Simulation summary

compound, space group, system, method, N(E) within ~0.2 eV of EF [states/eV per atom], mean magnitude of the group velocity on the Fermi surface [10⁵ m/s], direction-averaged Drude plasma frequency [eV], unscreened plasma energy in the basal plane [eV], Drude plasma energy ħω_p along the c axis [eV], ρ × λ (directional average) [10⁻¹⁶ Ω m²]
TiCoAgCu, "P4mm, no. 99", under an applied pressure of 8 GPa, PBEsol, 0.880, 2.104, 3.683, 4.168, 2.438, 12.01